First-principles data

compound & space group & case & theory & remark & result \\
\hline
4H-SiC & - & Ge-F pair (Ge(Si)–F(C)), 4H polytype, charge 0, spin 1/2, on the hexagonal site of Si and the quasi-cubic site of C, about C1 symmetry, nucleus: C with 4 Si at 1.83 to 1.89 Å, 1.83 Å from the atom with the most spin & DD-PBE0 on HSE06 geometries & - & ¹³C isotropic hyperfine parameter a_iso 24.9 MHz; b(¹³C) (where A∥ = a + 2b) 2.20 MHz; local spin population from Voronoi analysis 0.032 electrons \\
amorphous gallium zinc oxide with an atomic Ga:Zn ratio of 1:1 & - & O atom (bonded to 1 Ga and 2 Zn at 1.82 to 1.93 Å), defect-free, quenched sample 5 & HSE06 on r²SCAN geometries & such values missed their lab check; a learned potential made the glass; the sign means little, as η is near 1 & ¹⁷O quadrupolar coupling constant C_Q -4.03 MHz \\
monoclinic HfO2 & P21/c & vacancy-W pair (Vac(O)–W(Hf)), on the O site with 4 Hf neighbours at a mean 2.20 Å, net spin 2 μB at charge +2 and 1 μB at charge +1, in a metastable form at charge +2 & r²SCAN + one-dimensional multiphonon theory with HSE06 coupling & the host also self-traps holes; such values missed their lab check badly, and real capture can be far faster & direct multiphonon-emission cross section for valence-band hole capture at room temperature, q = +1 1.4e-23 cm² \\
interstitial H near the Al2O3–InP(001) interface (In-terminated InP) & - & 6.1 Å into the InP from interface 2, the lower cation-terminated (001) face of InP against Al2O3, bonded to 1 P at charge +1, bonded to 1 In at charge -1, Fermi level at the VBM of InP, against H2 molecules & DFT (r2SCAN) & one site in one model; not checked against measurements & defect formation energy E_f for q = +1 0.34 eV; defect formation energy E_f for q = 0 1.55 eV \\
ZnF2(110) carrying one additional ZnF2 formula unit & - & ligand transfer F* + TiCl4 → Cl* + TiFCl3, which hands Cl to the added Zn atom (originally bonded to 5 F), 1.65 nm² cell & RPBE//r²SCAN+rVV10 & r2SCAN+rVV10 missed its lab check on barriers; a higher saddle may lie on the way; a lower path may exist; a more strongly bound state lies off this path; the product has a lower form; the saddle may be that of another motion & overall activation energy with desorption included, taken as the largest climb from any state to a later one 0.02 eV \\
gaseous IrCp(CO)(PH3) & - & name: carbonyl(cyclopentadienyl)(phosphine)iridium & binary-encounter-Bethe (BEB) theory on G0W0 levels//ωB97X-D3(BJ) & not checked against measurements & peak electron-impact TICS 28.1 Å²; incident electron energy at maximum ionization cross section 70 eV \\
Ag(111) surface carrying 3.5 adsorbed sulfur atoms per nm², with no termination before adsorption & - & reaction 1/2 S2(g) → S(surface), 0.86 nm² cell & r²SCAN+rVV10 & this method missed its lab check & cumulative average reaction energy up to this coverage, starting from zero -1.43 eV; ΔEr averaged over the coverage interval starting at 1.2 nm⁻² and ending at this coverage -1.39 eV \\
OH-terminated α-cristobalite SiO2(101) with 4.9 single Si-OH groups per nm² & - & band of the O-H stretch of hydrogen-bonded OH bonded to Si (the higher in wavenumber of 2 such; one mode per cell) at the reacting site after the step Ru(chd)(CO)3 → Ru(chd)(CO)2* + CO (chd = 1,3-cyclohexadiene), 1.6 nm² cell & DFT (PBEsol) & such values missed their lab check in r2SCAN+rVV10; the product may have lower forms & wave number (harmonic) 3596 cm^-1 \\